Formula, Symmetry, System, Functional, Remark, ΔEf [eV]
Ge3Si5, Cmm2, "neutral Si-on-Ge antisite (next to 1 Ge and 3 Si), 32-atom cell, Ge-rich", SCAN, doubtful: it includes the strain energy of another functional's geometry, -0.06
AgP2, P21/c, "neutral Ag interstitial, 24-atom cell, P-rich", PBE+D3, doubtful: it includes the strain energy of another functional's geometry, 2.24
BaC2N2S2, No. 15, "neutral C vacancy, 28-atom supercell, elemental reference states", rSCAN, doubtful: it includes the strain energy of another functional's geometry, 1.95
ordered Ta0.5Nb0.5C, No. 51, "neutral Nb on the Ta site, 32-atom supercell, elemental reference states", PET-OMAD-S (machine-learned potential), -, 0.09
cubic perovskite CrSrO3, No. 221, "neutral O vacancy, 40-atom supercell, elemental reference states", PBE, -, 3.03
ordered W0.25Mo0.75Se2, No. 187, "neutral Se vacancy (site 3 of 4), 36-atom supercell, elemental reference states", LDA, doubtful: it includes the strain energy of another functional's geometry, 3.30
ordered MoS0.25Se1.75, No. 156, "neutral H in an interstitial position, 36-atom supercell, elemental reference states", r2SCAN, doubtful: it includes the strain energy of another functional's geometry, 1.30
Ti4HfPb5O15, No. 8, "neutral Pb vacancy (site 4 of 5), 25-atom supercell, elemental reference states", PBEsol, -, 4.83